DFT results

Within RPBE//r2SCAN+rVV10, the etch step (*O)3Si(OH) + H2O(g) + H2O(g) → (*O)2Si(OH)2 + *OH + H2O(g) (H2O breaking the Si-O back bond, with a second H2O as the proton's relay) on amorphous SiO2 with 1.4 free OH per nm² (at the Si that starts bonded to O at 1.62, O at 1.63, O at 1.65 and O at 1.66 Å, whose 1.66 Å bond breaks, 1.45 nm² cell) (remark: r2SCAN+rVV10 missed its lab check on barriers; one patch of a glass that a learned potential made; one site of one small amorphous model; the barrier may be largely the molecule's release from another site; the surface is metastable, as it has a lower form) is found to have an activation energy from the adsorbed state of 0.61 eV, an energy of the transition state with respect to the infinitely separated reactants of 0.12 eV, an E(TS) − E(adsorbed products) of 1.18 eV and an effective activation energy E<sub>a</sub>,eff (largest rise from any state to any subsequent state, desorption included) of 0.61 eV.

The reaction O-H* + HfCl4 → O-HfCl3* + HCl (first ligand exchange) on chlorinated α-Al<sub>2</sub>O<sub>3</sub>(0001) with surface densities of 5.1 nm⁻² terminal Cl and 5.1 nm⁻² bridging OH (simulation box cross-sectional area: 1.37 nm2) was studied in r2SCAN+rVV10 (remark: this method missed its lab check on barriers), where its activation energy from the adsorbed state equals 1.96 eV, its barrier height measured from the separated reactants equals 1.60 eV and its reverse activation barrier from an intermediate equals 0.28 eV.

The reaction SiH3CH3(g) + H* → SiH2CH3* + H2(g) (exchange with a surface group; the two bonds swap partners) at a surface Ge atom on H-covered Ge(111) (1.25 nm² cell) was studied in r2SCAN+rVV10 (remark: not checked against measurements), where its activation energy from the adsorbed state equals 2.25 eV, its E<sub>TS</sub> − E(separated reactants) equals 2.08 eV, its reverse activation barrier measured from the adsorbed final state equals 2.45 eV and its E<sub>a</sub>,overall incl. desorption (largest energy increase from any state to a later one) equals 2.25 eV.

The reaction WCl5 → WCl4* + Cl* (dissociative adsorption) on bare HfO<sub>2</sub>(-111) slab of the monoclinic polymorph (slab model with a 1.31 nm² lateral cell) was studied in r2SCAN+rVV10 (remark: this method missed its lab check on barriers), where its activation energy from the adsorbed state equals 0.42 eV, its E<sub>TS</sub> − E(separated reactants) equals -3.31 eV and its activation energy of the reverse reaction equals 0.62 eV.

Within rev-vdW-DF2//r2SCAN+rVV10, the etch step (*Si)2(*SiCl)SiCl + Cl(g) → (*Si)(*SiCl)SiCl2 + *Si• (Cl• breaking the Si-Si back bond; biaxially strained by -2%) on dimer-reconstructed Si(100)-(2×1) surface with each dimer atom capped by one Cl (periodic surface cell, 1.14 nm² in area) (remark: r2SCAN+rVV10 missed its lab check on barriers; a barrierless path may exist; a lower path may exist; semilocal DFT tends to lower or remove radicals' barriers; the saddle may be that of another motion) is found to have an activation energy from an intermediate of 0.25 eV.

The etch step (*N)2(*NH)SiCl + HF(g) + NH3(g) → (*N)2SiClF + *NH2 + NH3(g) (HF breaking the Si-N back bond (to *NH), with NH3 as the proton's relay) on β-Si<sub>3</sub>N<sub>4</sub>(0001) (Cl: 6.0 nm⁻², NH: 6.0 nm⁻²) (simulation box with 1.50 nm² in-plane area) was studied in HSE06-D3(BJ)//r2SCAN+rVV10 (remark: r2SCAN+rVV10 missed its lab check on barriers; other bonds change too; the path runs on past a lower adduct; the saddle may be that of another motion), where its activation energy relative to an intermediate equals 2.70 eV, its energy of the transition state with respect to the infinitely separated reactants equals 1.28 eV, its reverse activation energy from an intermediate equals 1.56 eV and its effective activation energy E<sub>a</sub>,eff (largest rise from any state to any subsequent state, desorption included) equals 2.86 eV.